DFT results

r²SCAN+rVV10 predicts that cubic Ag3NbSe4 [P-43m, #215] has a formation energy of -0.44 eV per atom.
r²SCAN predicts that monoclinic LuBO3 [Cm, #8] has a formation energy of -3.25 eV per atom.
r²SCAN+rVV10 predicts that monoclinic Rb7Br9 [P2/m, #10] has a formation energy of -1.73 eV per atom.
r²SCAN gives tetragonal TiBeAs [I4/mmm, #139] a formation energy of -0.51 eV per atom.
r²SCAN+rVV10 gives monoclinic Cs3FeSe3 [C2/m, #12] a formation energy of -1.16 eV per atom.
r²SCAN gives hexagonal Ti5P3H [P63/mcm, #193] a formation energy of -1.13 eV per atom.
r²SCAN+U gives Mn2O3 [R-3] a formation energy of -2.01 eV per atom. Experiment gives Mn2O3 (phase not stated) a formation enthalpy of -957 kJ/mol (298 K).
r²SCAN gives tetragonal ScTaPd2Sn2 [I-42d, #122] a formation energy of -0.62 eV per atom.